Relaxed structures from a DFT study of a Ge vacancy near the interface of HfO2 on Ge(001)

They can include metastable forms and reference structures, such as a clean host or a free molecule. Learned potentials proposed many of the starting structures, and made any amorphous part.

A periodic cell (Ge87H4Hf37O86, charge -1, net moment 1 μB), relaxed in r2SCAN:
214
Lattice="11.3521 0 0 0 11.3521 0 -0.0988 -0.4446 27.7928" pbc="T T T"
Ge 0.325 2.447 0.453
Ge 8.08 5.436 0.461
Ge 6.011 7.804 0.491
Ge 11.003 8.74 0.481
Ge 2.615 0.051 0.613
Ge 3.275 4.993 0.639
Ge 5.04 3.201 0.675
Ge 8.718 11.31 0.687
Ge 9.664 7.013 1.668
Ge 6.931 9.837 1.677
Ge 1.394 4.117 1.915
Ge 4.182 6.922 1.877
Ge 4.119 1.377 1.984
Ge 6.872 4.058 2.038
Ge 1.242 9.872 1.959
Ge 10.047 1.399 2.055
Ge 11.191 5.607 3.142
Ge 8.344 8.447 3.215
Ge 5.606 11.271 3.248
Ge 2.712 8.373 3.251
Ge 8.43 2.721 3.37
Ge 5.548 5.586 3.433
Ge 2.669 2.682 3.451
Ge 11.288 11.235 3.499
Ge 9.836 4.214 4.714
Ge 1.275 6.946 4.677
Ge 4.144 9.836 4.666
Ge 9.772 9.78 4.748
Ge 6.995 1.273 4.76
Ge 4.128 4.126 4.802
Ge 6.984 7.044 4.75
Ge 1.318 1.296 4.907
Ge 5.522 8.429 6.146
Ge 11.227 8.364 6.129
Ge 5.577 2.709 6.177
Ge 11.207 2.756 6.202
Ge 2.672 5.527 6.167
Ge 8.407 5.617 6.152
Ge 2.763 11.197 6.214
Ge 8.387 11.216 6.181
Ge 4.17 1.294 7.622
Ge 9.797 1.302 7.608
Ge 6.985 4.161 7.564
Ge 4.077 6.99 7.555
Ge 9.827 6.987 7.603
Ge 1.283 9.777 7.58
Ge 6.952 9.82 7.582
Ge 1.294 4.113 7.654
Ge 5.58 -0.115 9.026
Ge 8.398 2.758 9.01
Ge 5.505 5.556 8.951
Ge 11.242 5.57 9.027
Ge 2.636 8.332 9.026
Ge 8.406 8.446 8.986
Ge 11.189 11.168 9.008
Ge 2.71 2.64 9.086
Ge 6.981 6.96 10.301
Ge 6.994 1.331 10.427
Ge 9.877 4.118 10.449
Ge 4.14 9.748 10.352
Ge 1.282 1.133 10.499
Ge 4.098 4.176 10.451
Ge 1.127 7.055 10.529
Ge 9.821 9.762 10.514
Ge 8.408 5.627 11.739
Ge 5.573 8.344 11.72
Ge 5.579 2.767 11.826
Ge 2.584 5.577 11.846
Ge 8.496 0.019 11.852
Ge 11.272 2.614 11.875
Ge 2.875 11.131 11.924
Ge 0.038 8.669 12.121
Ge 6.947 9.907 13.041
Ge 4.127 1.397 13.233
Ge 7.116 4.117 13.157
Ge 4.048 7.028 13.17
Ge 9.818 7.026 13.212
Ge 1.234 4.136 13.326
O 2.407 10.142 13.4
Ge 9.991 1.229 13.474
Ge 10.652 5.099 14.45
Ge 5.712 5.676 14.351
Ge 5.466 -0.18 14.487
Ge 9.009 3.241 14.479
Ge 8.069 8.315 14.473
Ge 3.115 8.916 14.473
Ge 2.58 2.588 14.738
O 6.598 7.235 14.791
Ge 0.312 -0.011 15.222
O 4.357 9.979 15.368
H 6.317 0.457 15.609
O 1.474 1.502 15.71
O 2.102 8.378 15.802
H 11.05 5.383 15.893
O 3.63 2.838 16.147
O 5.8 5.244 16.11
O 8.647 3.05 16.23
O 7.851 8.822 16.203
O 3.16 5.579 16.252
O 8.354 6.004 16.669
O 10.76 0.12 16.83
Hf 6.515 7.183 16.912
Hf 2.296 7 17.306
O 4.626 7.929 17.26
Hf 7.565 4.203 17.434
O 2.237 10.744 17.401
O 8.242 0.443 17.525
O 4.438 0.669 17.495
O 5.875 3.036 17.53
Hf 4.138 4.37 17.497
Hf 4.193 9.907 17.626
Hf 2.545 1.411 17.695
O 10.259 8.696 17.742
O 0.455 6.083 17.781
O 6.216 10.256 17.887
Hf 6.382 1.131 18.022
Hf 8.323 9.816 18.032
O 2.23 3.415 18.086
Hf 9.826 6.745 18.082
Hf 0.458 10.122 18.209
Hf 9.922 1.44 18.413
O 5.993 5.69 18.441
O 7.802 7.75 18.547
O 1.99 8.493 18.744
O 0.637 1.081 18.756
O 10.571 3.49 18.768
O 3.048 5.732 18.796
O 8.101 2.608 18.881
O 8.529 5.188 18.97
Hf 0.929 4.437 19.144
O 9.929 10.784 19.178
O 4.124 9.937 19.65
O 2.968 1.173 19.806
O 4.369 3.71 19.832
O 5.884 0.885 19.919
Hf 6.975 6.461 19.989
O 10.283 6.77 19.989
O 7.715 10.116 20.017
O 0.924 10.335 20.1
Hf 9.109 3.792 20.409
O 6.063 8.139 20.559
O 10.072 1.694 20.669
O 1.281 3.038 20.681
Hf 2.519 9.112 20.745
Hf 1.155 0.996 20.844
Hf 3.518 5.417 20.756
O 1.358 5.58 20.842
Hf 5.83 10.228 20.783
Hf 4.514 2.045 20.89
Hf 9.369 10.383 21.16
O 7.954 5.309 21.304
O 3.442 7.341 21.261
O 5.458 5.746 21.458
O 10.555 4.487 21.64
Hf 10.96 6.737 21.859
O 9.455 8.56 21.932
O 0.92 8.326 22.042
O 8.143 2.986 22.09
O 4.199 9.521 22.108
O 2.055 10.84 22.104
O 10.887 -0.191 22.301
O 5.431 0.329 22.346
O 8.274 0.175 22.401
O 3.182 1.736 22.4
O 3.069 4.405 22.446
Hf 5.18 7.714 22.418
O 5.375 3.096 22.527
Hf 1.034 4.024 22.486
O 6.758 9.265 22.739
Hf 9.643 1.757 22.775
Hf 6.808 4.478 22.754
O 0.381 2.076 23.115
O 6.819 6.713 23.345
Hf 3.643 -0.127 23.386
O 0.784 5.821 23.448
O 9.592 6.446 23.392
Hf 0.666 9.818 23.419
Hf 8.385 8.15 23.716
Hf 6.761 -0.221 23.921
Hf 3.815 3.224 23.916
O 4.613 7.464 24.324
O 2.493 9.743 24.305
O 9.628 3.35 24.369
O 10.398 9.004 24.431
O 1.8 3.676 24.53
O 9.484 0.879 24.62
O 7.409 4.576 24.666
O 4.868 4.712 24.701
O 5.022 10.451 24.729
O 3.034 1.394 24.862
O 6.922 1.576 24.861
O 8.045 9.865 24.928
O 0.39 -0.177 25.055
Hf 1.042 1.742 25.117
Hf 9.363 5.343 25.062
Hf 6.082 6.25 25.3
Hf 1.477 5.696 25.41
O 8.149 6.985 25.489
Hf 9.834 10.53 25.634
Hf 3.69 8.795 25.659
Hf 8.512 2.302 25.751
O 2.236 7.451 25.816
O 11.028 5.658 26.1
O 11.046 2.337 26.571
O 5.295 7.769 26.657
O 2.577 4.744 26.809
O 8.696 4.041 26.923
O 8.609 0.528 26.979
H 0.207 7.921 26.954
H 5.392 2.351 27.053
O 3.302 9.975 27.214
O 6.554 5.738 27.377
O 1.492 0.868 27.551
O 9.847 9.714 27.604

A periodic cell (Ge87H4Hf37O86, charge -2), relaxed in r2SCAN:
214
Lattice="11.3521 0 0 0 11.3521 0 -0.0988 -0.4446 27.7928" pbc="T T T"
Ge 0.346 2.436 0.473
Ge 8.167 5.498 0.525
Ge 5.881 7.927 0.498
Ge 11.109 8.749 0.479
Ge 2.658 0.057 0.6
Ge 5.116 3.215 0.649
Ge 3.303 4.978 0.639
Ge 8.798 11.274 0.687
Ge 9.825 7.006 1.692
Ge 7.086 9.774 1.721
Ge 4.205 1.365 1.94
Ge 1.457 4.08 1.94
Ge 4.204 6.877 1.931
Ge 6.937 4.075 2.034
Ge 1.318 9.894 1.975
Ge 10.094 1.387 2.074
Ge 11.294 5.597 3.174
Ge 5.668 11.215 3.212
Ge 2.785 8.401 3.273
Ge 8.491 8.404 3.26
Ge 8.497 2.737 3.365
Ge 2.777 2.665 3.454
Ge 5.643 5.585 3.458
Ge 0.017 11.25 3.521
Ge 7.076 1.255 4.712
Ge 9.913 4.221 4.724
Ge 1.36 6.97 4.682
Ge 4.237 9.832 4.695
Ge 4.21 4.129 4.807
Ge 7.087 7.041 4.776
Ge 9.873 9.795 4.778
Ge 1.415 1.306 4.922
Ge 5.667 2.7 6.158
Ge 11.305 2.788 6.204
Ge 2.778 5.572 6.151
Ge 8.51 5.626 6.184
Ge -0.022 8.385 6.155
Ge 5.65 8.446 6.169
Ge 2.862 11.214 6.234
Ge 8.463 11.234 6.177
Ge 4.282 1.31 7.634
Ge 9.877 1.329 7.587
Ge 1.402 4.181 7.62
Ge 7.071 4.169 7.567
Ge 4.193 7.015 7.555
Ge 9.927 7.015 7.637
Ge 1.395 9.789 7.608
Ge 7.063 9.849 7.621
Ge 11.316 -0.099 8.983
Ge 2.812 2.723 9.022
Ge 8.481 2.775 9.007
Ge 0.029 5.621 9.038
Ge 5.614 5.596 8.969
Ge 2.811 8.381 9.047
Ge 8.535 8.495 9.041
Ge 5.654 -0.124 9.067
Ge 1.458 1.215 10.419
Ge 7.081 1.343 10.43
Ge 4.212 4.192 10.443
Ge 9.964 4.175 10.398
Ge 7.038 7.059 10.352
Ge 1.32 7.092 10.54
Ge 10.014 9.827 10.535
Ge 4.121 9.901 10.475
Ge 8.542 5.703 11.703
Ge 0.032 2.663 11.764
Ge 5.583 2.695 11.832
Ge 5.647 8.516 11.801
Ge 8.621 0.038 11.854
Ge 2.698 5.55 11.885
Ge 2.476 10.956 12.025
Ge 0.294 8.742 12.136
Ge 7.311 4.023 12.97
Ge 4.008 1.251 13.096
Ge 7.073 10.036 13.146
Ge 4.277 6.941 13.178
Ge 10.022 7.082 13.169
Ge 1.287 4.094 13.297
Ge 10.18 1.263 13.419
Ge 6.056 5.602 14.193
Ge 9.106 3.256 14.438
Ge 10.754 5.121 14.438
Ge 8.327 8.417 14.441
Ge 5.5 -0.024 14.492
O 6.948 7.186 14.626
Ge 2.664 2.571 14.688
O 4.498 10.199 15.377
H 6.316 0.84 15.52
Ge 3.734 7.53 15.492
O 3.785 3.418 15.724
O 1.662 1.497 15.835
Ge 11.111 1.035 15.867
H 11.203 5.394 15.863
O 5.969 5.255 15.97
O 8.512 3.097 16.132
O 8.117 8.803 16.228
O 3.138 6.007 16.303
O 2.552 8.517 16.363
O 11.055 10.691 16.371
O 8.526 5.965 16.685
Hf 6.816 7.119 16.743
O 4.992 8.011 16.714
O 11.262 7.935 17.126
Hf 4.034 9.938 17.334
O 8.1 0.522 17.436
O 4.301 0.686 17.393
Hf 7.492 4.187 17.409
Hf 4.102 4.44 17.429
O 5.748 3.088 17.54
Hf 1.694 6.981 17.573
O 2.115 10.623 17.698
Hf 6.234 1.155 17.929
Hf 2.398 1.252 17.943
O 2.379 3.327 17.95
O 0.225 5.635 17.964
Hf 0.219 9.77 18.09
Hf 8.178 9.888 18.108
O 6.108 10.29 18.092
Hf 9.809 6.796 18.236
O 5.806 5.715 18.304
Hf 9.747 1.618 18.444
O 7.628 7.752 18.5
O 0.52 1.312 18.73
O 2.821 5.648 18.802
O 9.862 10.986 18.846
O 8.029 2.707 18.903
O 8.29 5.252 18.948
O 10.465 3.524 18.952
O 1.685 8.273 19.045
O 9.839 8.721 19.002
Hf 1 4.18 19.175
O 3.979 9.773 19.462
O 5.755 0.97 19.828
O 2.893 1.088 19.944
O 4.265 3.754 19.912
Hf 6.769 6.451 19.897
O 10.162 6.225 20.142
O 7.737 10.231 20.095
O 0.579 10.323 20.104
Hf 9.112 4.093 20.451
O 6 8.184 20.505
Hf 5.698 10.249 20.496
O 10.106 1.488 20.705
Hf 2.433 9.151 20.743
O 1.268 2.935 20.786
Hf 3.395 5.445 20.802
Hf 0.913 0.91 20.902
Hf 4.464 2.079 20.947
O 1.276 5.445 20.881
Hf 9.617 10.242 20.889
O 7.843 5.469 21.308
O 3.361 7.385 21.284
O 5.366 5.796 21.441
O 10.485 4.339 21.9
Hf 10.937 6.681 21.922
O 9.49 8.492 21.895
O 8.112 3.058 22.016
O 4.198 9.594 21.984
O 0.881 8.289 22.055
O 1.992 10.839 22.074
O 5.422 0.346 22.226
O 10.85 -0.292 22.359
O 8.35 0.101 22.393
Hf 5.16 7.772 22.382
O 3.211 1.771 22.506
O 3.036 4.445 22.532
O 5.339 3.15 22.597
Hf 0.991 3.96 22.553
Hf 9.536 1.71 22.719
Hf 6.786 4.517 22.74
O 6.744 9.193 22.776
O 0.343 1.983 23.108
Hf 3.639 -0.114 23.326
O 9.54 6.415 23.405
O 6.744 6.698 23.354
Hf 0.634 9.758 23.437
O 0.766 5.821 23.479
Hf 6.781 -0.248 23.748
Hf 8.374 8.166 23.669
Hf 3.764 3.245 23.992
O 2.509 9.729 24.225
O 4.586 7.493 24.305
O 9.583 3.384 24.417
O 10.373 8.943 24.444
O 1.717 3.654 24.591
O 9.661 0.926 24.674
O 7.079 1.531 24.748
O 7.334 4.614 24.671
O 5.004 10.485 24.655
O 2.942 1.378 24.898
O 4.778 4.731 24.875
O 8.053 9.899 24.88
O 0.43 -0.299 25.129
Hf 0.948 1.67 25.089
Hf 9.302 5.357 25.087
Hf 6.045 6.288 25.28
Hf 1.428 5.707 25.425
O 8.095 7.019 25.475
Hf 3.656 8.825 25.598
Hf 9.824 10.502 25.614
Hf 8.571 2.281 25.763
O 2.197 7.479 25.782
O 10.979 5.696 26.122
O 11.017 2.326 26.62
O 5.241 7.803 26.648
O 8.623 4.093 26.93
O 2.531 4.809 26.865
O 8.614 0.477 26.995
H 5.49 2.379 27.029
H 0.339 7.938 26.965
O 3.334 9.971 27.207
O 1.5 0.857 27.586
O 6.687 6.019 27.588
O 9.905 9.679 27.605

A periodic cell (Ge87H4Hf37O86, charge -2), relaxed in r2SCAN:
214
Lattice="11.3521 0 0 0 11.3521 0 -0.0988 -0.4446 27.7928" pbc="T T T"
Ge 0.375 2.455 0.482
Ge 8.133 5.519 0.546
Ge 5.837 7.958 0.499
Ge 11.075 8.799 0.451
Ge 2.67 0.049 0.63
Ge 3.293 5.014 0.634
Ge 5.121 3.242 0.653
Ge 8.755 11.328 0.702
Ge 9.825 7.026 1.677
Ge 7.08 9.786 1.725
Ge 4.224 1.38 1.943
Ge 1.481 4.088 1.956
Ge 4.202 6.889 1.957
Ge 1.302 9.898 1.983
Ge 10.103 1.409 2.069
Ge 6.935 4.086 2.064
Ge 11.309 5.611 3.162
Ge 5.684 11.229 3.215
Ge 2.779 8.411 3.277
Ge 8.498 8.415 3.256
Ge 8.518 2.746 3.373
Ge 2.808 2.683 3.463
Ge 5.65 5.6 3.479
Ge 0.017 11.273 3.526
Ge 7.107 1.251 4.717
Ge 9.944 4.226 4.72
Ge 1.375 6.972 4.684
Ge 4.249 9.841 4.683
Ge 4.236 4.135 4.832
Ge 7.113 7.047 4.784
Ge 9.883 9.801 4.782
Ge 1.442 1.32 4.918
Ge 5.716 2.701 6.159
Ge -0.004 2.803 6.209
Ge 2.807 5.594 6.161
Ge 8.548 5.623 6.18
Ge 0 8.388 6.151
Ge 5.663 8.456 6.157
Ge 2.893 11.225 6.223
Ge 8.48 11.226 6.2
Ge 4.334 1.3 7.62
Ge 9.929 1.321 7.573
Ge 1.444 4.21 7.633
Ge 7.127 4.16 7.566
Ge 4.239 7.024 7.57
Ge 9.968 7.006 7.631
Ge 1.439 9.79 7.587
Ge 7.065 9.827 7.638
Ge 0.01 -0.123 8.968
Ge 2.914 2.762 8.982
Ge 8.55 2.762 8.996
Ge 5.684 5.6 8.961
Ge 2.854 8.41 9.05
Ge 8.534 8.43 9.028
Ge 5.678 -0.129 9.097
Ge 0.068 5.643 9.068
Ge 1.499 1.29 10.305
Ge 7.16 1.317 10.408
Ge 4.313 4.206 10.435
Ge 10.014 4.17 10.399
Ge 7.095 7 10.418
Ge 4.193 9.841 10.537
Ge 9.972 9.814 10.461
Ge 1.427 7.096 10.557
Ge 0.111 2.674 11.713
Ge 8.659 -0.002 11.85
Ge 5.749 2.728 11.799
Ge 8.592 5.605 11.79
Ge 2.665 -0.13 11.925
Ge 2.818 5.556 11.888
Ge 5.733 8.454 11.89
Ge 0.126 8.629 12.05
Ge 4.207 1.371 13.106
Ge 7.52 3.833 13.139
Ge 10.475 0.998 13.243
Ge 1.456 4.046 13.242
Ge 4.433 6.823 13.238
Ge 7.176 9.97 13.225
Ge 10.043 6.976 13.283
Ge 1.028 10.415 13.76
Ge 6.199 5.434 14.322
Ge 10.953 5.008 14.447
Ge 5.586 -0.021 14.479
Ge 9.494 2.957 14.53
Ge 8.377 8.313 14.576
Ge 2.898 2.676 14.705
O 7.079 7.026 14.728
O 4.466 10.274 15.291
H 6.376 0.868 15.481
Ge 3.85 7.494 15.504
O 4.038 3.598 15.638
O 1.932 1.639 15.734
H 0.005 5.294 15.885
O 6.176 5.13 16.096
O 9.06 2.761 16.272
O 3.265 6.014 16.343
O 2.661 8.49 16.341
O 8.237 8.625 16.355
O 5.165 8.094 16.564
O 8.642 5.805 16.885
Hf 6.826 6.988 16.902
O 10.586 -0.198 17.008
O -0.014 7.971 16.996
O 7.998 0.287 17.238
Hf 4.057 9.99 17.274
O 4.307 0.725 17.39
Hf 7.717 3.939 17.383
O 2.083 10.659 17.448
O 5.856 3.071 17.528
Hf 4.197 4.444 17.526
Hf 1.753 6.955 17.564
Hf 2.342 1.294 17.72
O 2.399 3.369 17.849
O 0.248 5.662 17.941
Hf 6.28 1.115 17.978
Hf 0.265 9.807 17.99
Hf 9.793 1.409 18.058
O 6.033 10.239 18.122
Hf 9.897 6.908 18.152
Hf 8.187 9.879 18.178
O 5.578 5.952 18.344
O 7.716 7.609 18.613
O 0.504 1.595 18.683
O 8.007 2.322 18.68
O 10.276 3.571 18.779
O 2.788 5.63 18.784
O 9.894 8.878 18.868
O 1.643 8.218 19.034
Hf 0.887 4.042 19.064
O 7.793 4.808 19.124
O 9.491 -0.064 19.361
O 3.837 9.762 19.388
O 2.836 1.154 19.85
O 4.276 3.786 19.822
O 5.697 0.941 19.855
O 0.759 10.462 19.87
O 10 6.264 20.023
Hf 6.706 6.382 19.98
O 7.517 10.038 20.128
Hf 5.527 10.211 20.445
Hf 9.107 3.958 20.478
O 5.866 8.14 20.527
Hf 2.32 9.167 20.709
Hf 0.832 0.982 20.773
O 1.297 3.007 20.787
O 1.172 5.464 20.813
Hf 3.283 5.465 20.759
O 10.185 1.978 20.911
Hf 4.363 2.095 20.864
Hf 9.236 10.307 21.115
O 3.258 7.369 21.311
O 7.87 5.492 21.404
O 5.294 5.771 21.485
O 10.419 4.512 21.918
Hf 10.786 6.687 21.863
O 9.332 8.45 21.925
O 0.722 8.367 21.986
O 4.075 9.586 21.956
O 1.883 10.893 22.039
O 8.028 3.054 22.054
O 10.764 -0.183 22.235
O 5.329 0.313 22.242
O 8.223 0.169 22.41
Hf 5.058 7.755 22.385
O 3.149 1.78 22.468
O 5.284 3.16 22.544
Hf 0.94 4.037 22.539
O 2.982 4.454 22.491
Hf 6.727 4.534 22.745
Hf 9.512 1.815 22.78
O 6.658 9.176 22.837
O 0.266 2.112 23.238
Hf 3.537 -0.096 23.276
O 6.654 6.69 23.407
Hf 0.53 9.844 23.374
O 0.736 5.9 23.451
O 9.506 6.455 23.483
Hf 8.278 8.154 23.739
Hf 6.638 -0.264 23.783
Hf 3.741 3.249 23.934
O 2.377 9.764 24.223
O 4.482 7.487 24.328
O 9.45 3.383 24.433
O 10.274 9.044 24.411
O 1.729 3.732 24.594
O 4.875 10.455 24.649
O 9.396 0.947 24.704
O 7.254 4.575 24.721
O 6.789 1.539 24.804
O 2.951 1.416 24.885
O 4.711 4.728 24.884
O 7.942 9.907 24.937
O 0.296 -0.172 25.064
Hf 0.98 1.756 25.114
Hf 9.235 5.357 25.116
Hf 5.949 6.274 25.299
Hf 1.377 5.751 25.398
O 8.014 6.997 25.53
Hf 3.573 8.857 25.569
Hf 9.726 10.569 25.612
Hf 8.298 2.327 25.727
O 2.099 7.533 25.802
O 10.931 5.702 26.114
O 11.105 2.411 26.647
O 5.165 7.803 26.662
O 2.491 4.908 26.899
H 0.309 8.008 26.931
O 8.502 0.554 27.044
H 5.529 2.397 27.047
O 8.561 4.092 26.968
O 3.332 9.963 27.238
O 1.504 0.835 27.627
O 6.633 6.029 27.643
O 9.864 9.74 27.613

A periodic cell (Ge87H4Hf37O86, charge -3, net moment 1 μB), relaxed in r2SCAN:
214
Lattice="11.3521 0 0 0 11.3521 0 -0.0988 -0.4446 27.7928" pbc="T T T"
Ge 0.379 2.442 0.49
Ge 8.153 5.505 0.531
Ge 5.86 7.924 0.482
Ge 11.085 8.753 0.493
Ge 2.667 0.028 0.614
Ge 5.097 3.209 0.663
Ge 3.288 4.985 0.657
Ge 8.773 11.299 0.716
Ge 9.806 7.002 1.71
Ge 7.066 9.766 1.724
Ge 4.199 6.872 1.944
Ge 4.199 1.35 1.959
Ge 1.458 4.075 1.974
Ge 6.924 4.072 2.043
Ge 1.305 9.88 1.99
Ge 10.1 1.391 2.087
Ge 11.272 5.58 3.193
Ge 5.652 11.193 3.231
Ge 2.763 8.377 3.289
Ge 8.459 8.392 3.274
Ge 8.481 2.721 3.376
Ge 2.766 2.646 3.478
Ge 5.621 5.57 3.476
Ge -0.001 11.234 3.536
Ge 7.061 1.23 4.731
Ge 9.889 4.199 4.743
Ge 1.335 6.947 4.706
Ge 4.213 9.806 4.706
Ge 4.189 4.112 4.836
Ge 7.056 7.024 4.797
Ge 9.846 9.777 4.793
Ge 1.396 1.286 4.941
Ge 5.648 2.672 6.178
Ge 11.276 2.758 6.226
Ge 2.739 5.542 6.186
Ge 8.475 5.596 6.196
Ge 5.609 8.417 6.195
Ge 11.288 8.355 6.175
Ge 2.838 11.183 6.245
Ge 8.433 11.198 6.21
Ge 4.253 1.276 7.644
Ge 9.849 1.296 7.613
Ge 7.047 4.139 7.591
Ge 4.152 6.984 7.593
Ge 1.36 9.763 7.611
Ge 1.353 4.152 7.662
Ge 9.876 6.979 7.655
Ge 7.02 9.81 7.657
Ge 11.291 -0.139 9.004
Ge 2.791 2.687 9.035
Ge 8.455 2.741 9.039
Ge 5.582 5.551 8.997
Ge 11.299 5.581 9.077
Ge 2.743 8.354 9.068
Ge 8.465 8.417 9.078
Ge 5.613 11.201 9.096
Ge 1.429 1.192 10.432
Ge 6.97 6.992 10.432
Ge 7.052 1.314 10.459
Ge 4.187 4.139 10.465
Ge 9.898 4.137 10.479
Ge 4.091 9.845 10.483
Ge 9.969 9.768 10.521
Ge 1.271 7.02 10.556
Ge 8.578 -0.052 11.835
Ge 0.028 2.642 11.81
Ge 8.426 5.602 11.834
Ge 5.577 2.671 11.886
Ge 2.741 5.571 11.873
Ge 5.476 8.376 11.86
Ge 2.452 10.923 12.014
Ge 0.176 8.626 12.163
Ge 4.011 1.19 13.104
Ge 6.987 9.953 13.065
Ge 7.129 4.046 13.228
Ge 1.311 4.135 13.299
Ge 9.873 7.005 13.301
Ge 10.097 1.214 13.365
Ge 3.858 7.148 13.389
Ge 5.646 5.684 14.31
Ge 5.597 -0.007 14.484
Ge 9.131 3.182 14.538
Ge 10.75 5.061 14.501
Ge 8.076 8.332 14.49
Ge 2.665 2.547 14.653
O 6.664 7.176 14.727
Ge 1.723 8.641 14.798
Ge 0.412 0.019 15.09
H 6.438 0.979 15.356
O 4.835 10.181 15.525
O 1.518 1.463 15.63
O 0.669 7.504 15.72
H 11.094 5.123 15.974
O 3.621 2.911 16.09
O 5.737 5.24 16.067
O 7.811 8.799 16.226
O 3.067 5.656 16.295
O 2.814 8.591 16.271
O 8.897 2.913 16.352
O 10.747 0.098 16.603
O 8.405 5.897 16.656
Hf 6.541 7.118 16.86
O 8.066 0.389 17.279
Hf 1.972 6.993 17.271
Hf 4.11 9.83 17.348
Hf 7.591 4.153 17.431
O 2.088 10.743 17.427
O 4.361 0.678 17.472
O 5.877 3.046 17.468
Hf 4.067 4.42 17.454
O 4.95 7.974 17.482
Hf 2.487 1.371 17.712
O 10.124 8.754 17.837
O 0.244 5.928 17.924
Hf 6.285 1.132 17.954
Hf 9.814 1.504 17.985
O 2.152 3.377 18.039
Hf 9.737 6.767 18.112
Hf 8.198 9.835 18.071
Hf 0.295 10.156 18.229
O 6.139 10.289 18.245
O 6.013 5.567 18.416
O 7.764 7.693 18.535
O 0.516 1.052 18.7
O 8.091 2.5 18.837
O 10.529 3.367 18.798
O 2.866 5.705 18.802
O 1.613 8.465 18.826
O 8.529 5.103 18.971
O 9.734 11.007 18.971
Hf 0.879 4.367 19.163
O 3.911 9.881 19.496
O 2.863 1.171 19.803
O 4.277 3.743 19.81
O 5.811 0.989 19.874
Hf 6.925 6.414 19.95
O 10.094 6.844 20.051
O 7.769 10.097 20.126
O 0.43 10.305 20.215
Hf 9.086 3.68 20.411
Hf 5.715 10.219 20.445
O 6.052 8.142 20.517
O 1.252 3.026 20.729
Hf 3.428 5.454 20.738
Hf 2.396 9.1 20.666
Hf 0.99 1.006 20.81
O 10.152 1.611 20.861
Hf 4.433 2.079 20.857
O 1.269 5.585 20.874
Hf 9.517 10.522 21.063
O 3.386 7.387 21.212
O 7.884 5.225 21.25
O 5.395 5.771 21.421
O 10.5 4.461 21.617
Hf 10.905 6.758 21.828
O 9.53 8.712 21.988
O 4.202 9.561 21.977
O 2.002 10.828 21.975
O 8.112 2.952 22.121
O 0.91 8.287 22.075
O 5.424 0.329 22.239
Hf 5.172 7.761 22.349
O 8.331 0.167 22.443
O 3.166 1.748 22.416
O 10.865 -0.159 22.514
O 5.322 3.131 22.515
Hf 0.98 4.044 22.517
O 3.011 4.435 22.454
Hf 6.776 4.478 22.738
O 6.746 9.196 22.83
Hf 9.616 1.753 22.868
Hf 3.63 -0.134 23.241
O 0.36 2.126 23.196
O 9.509 6.459 23.333
O 6.771 6.68 23.312
Hf 0.615 9.781 23.421
O 0.672 5.809 23.494
Hf 8.389 8.223 23.679
Hf 6.734 -0.239 23.784
Hf 3.767 3.242 23.919
O 2.48 9.775 24.217
O 4.604 7.5 24.287
O 9.576 3.4 24.421
O 10.408 8.965 24.518
O 1.79 3.722 24.585
O 7.358 4.607 24.68
O 4.971 10.477 24.653
O 9.611 0.961 24.77
O 6.997 1.549 24.806
O 4.816 4.724 24.775
O 3.002 1.422 24.855
O 8.073 9.946 24.904
Hf 9.318 5.395 25.03
O 0.433 -0.227 25.142
Hf 1.024 1.719 25.122
Hf 6.059 6.293 25.242
Hf 1.409 5.719 25.422
O 8.097 7.03 25.461
Hf 3.655 8.843 25.56
O 2.189 7.494 25.72
Hf 9.848 10.53 25.657
Hf 8.488 2.323 25.785
O 10.955 5.719 26.124
O 11.113 2.397 26.64
O 5.226 7.793 26.63
O 8.623 4.107 26.945
O 2.516 4.869 26.895
O 8.588 0.529 27.046
H 5.47 2.37 27.043
H 0.299 7.947 26.969
O 3.332 9.944 27.211
O 1.532 0.853 27.608
O 6.68 6.022 27.582
O 9.888 9.702 27.635
